{"formula": "CrVO4-type TiPO4", "sg": "Cmcm", "case": "(010) surface, ending in P over 2 O and 2 O, from the bulk band edges", "xc": "r²SCAN+U", "electron affinity (EA) [eV]": 2.8}
{"formula": "SnMgCu2Te4", "sg": "I-42m, no. 121", "case": "Sb incorporated on the Sn sublattice (Sb_Sn)", "xc": "r²SCAN+rVV10 with HSE06 band edges", "zero-phonon line for electron capture in charge state +1 [eV]": 0.52, "structural relaxation energy after a defect of charge +1 captures an electron [eV]": 0.11, "mean phonon energy ħω for electron capture at q = +1 [meV]": 17, "Huang–Rhys factor (lower bound) for electron capture in the +1 charge state": 6.3, "classical electron capture barrier for charge state +1 [eV]": 0.38, "luminescence band maximum for radiative capture of an electron by the defect with charge +1 [eV]": 0.41}